Ba2CuAgC (P4/mmm) by optB88-vdW (remark: doubtful: it includes the strain energy of another functional's geometry) -> E_form 0.0 eV per atom
Ba2MgWO6 (Fm-3m), on the lattice of Ba2CdWO6 by r²SCAN -> lowest optical phonon frequency at Γ (imaginary shown as negative) 98.07 cm⁻¹, ⟨ε∞⟩ 4.123, n_avg (long-wavelength limit, mean over directions) 2.031, birefringence (ne − no) 0.000
YGa2AlN4 (Pmm2) by DD-PBE0 -> computed electronic band gap 2.9 eV
HfSnSi2CGe3 (Cm) by r²SCAN -> cell length a 13.46 Å, lattice constant b 3.881 Å, lattice parameter c 6.228 Å, calculated density 6.009 g/cm^3, mean NN distance 2.231 Å, angle β between the conventional lattice vectors a and c 97.79 deg
ZrTiPt (P4/nmm) by r²SCAN -> E_form -0.8 eV per atom
Na2MoOBr5 (I4mm) by MACE-MPA-0 (machine-learned potential) (remark: not the ground state; without LO-TO splitting) -> ω_max(Γ) 903 cm⁻¹
PbGaAlS4 (P4/nbm) by HSE06 -> average volume per atom 24 Å³ per atom
LaFBr2 (P6_3/mmc), +1.5% uniaxial strain along [11-20], other dimensions held by DSH -> computed electronic band gap 6.5 eV
BaCdAl (I4/mmm), on the lattice of BaMgAl by r2SCAN+SOC -> density of states N(E) averaged over approximately EF ± 0.2 eV 0.608 states/eV per atom
Ba2MgS3 (Immm) by PBEsol (remark: doubtful) -> directionally averaged hole effective mass (harmonic mean) 0.728 m₀
Sn7Se5Te2 (R-3m) by HISS -> computed electronic band gap 0.0 eV
PdNi3Si4 (Amm2), +2% biaxial strain in the (100) plane by vdW-DF-cx -> density of states N(E) averaged over approximately EF ± 0.2 eV 0.294 states/eV per atom
Cr2Ta2C3 (C2/m), +2% biaxial strain in the (010) plane by r2SCAN+rVV10 -> density of states N(E) averaged over approximately EF ± 0.2 eV 0.454 states/eV per atom, elastic strain energy 15.33 meV per atom, mean in-plane stress σ∥ (positive = tensile) 11.06 GPa
ordered In0.5Ga1.5STe2 (P1) by PET-OMat-S (machine-learned potential) -> average volume per atom 32 Å³ per atom
NaCu2VSe4 (P-42m) by r2SCAN+SOC (remark: doubtful) -> conduction-band effective mass 2.71 m₀
ordered CdPbS0.5SeTe0.5 (Amm2) by PBEsol -> conduction-band effective mass 0.52 m₀
Ag2CdSiSSe3 (Cm) by LDA (remark: doubtful: it includes the strain energy of another functional's geometry) -> E_form -0.3 eV per atom
BeZnBr4 (I222) by HISS+SOC -> computed electronic band gap 5.8 eV
CaTlSeBr (R3m) by r²SCAN -> directionally averaged hole effective mass (harmonic mean) 0.553 m₀
Zr2Cu2Ag2InAl (P-4m2) by r²SCAN -> calculated density 8.053 g/cm^3, mean NN distance 2.789 Å, cell length a 4.585 Å, lattice parameter c 6.541 Å, average distance from the Cu site to its 14 nearest neighbors 3.004 Å
ordered Sn0.6Ge0.4Se2 (P-3m1) by r2SCAN+rVV10 (remark: doubtful: it relaxed to a cell whose proportions differ from the given one's by over 8%) -> elastic constant C33 28.65 GPa, elastic constant C44 8.70 GPa, VRH Poisson's ratio 0.261
hcp cobalt, +2% uniaxial strain along [1-100], other dimensions held by HSE06 (remark: doubtful: it relaxed to a cell whose proportions differ from the given one's by over 8%) -> magnetization M 2.1 μB per atom; vs experimental value: unstrained Co (P63/mmc): saturation moment per atom = 1.715 μB (extrapolated to 0 K)
VPtO4 (I4_1md) by r²SCAN (remark: not the ground state; without LO-TO splitting) -> ω_max(Γ) 768 cm⁻¹
Zr4AgCu (I422) by EAM (force field) -> elastic constant C11 109.6 GPa, elastic constant C12 115.6 GPa, elastic constant C13 88.59 GPa, elastic constant C33 148.4 GPa, elastic constant C44 35.78 GPa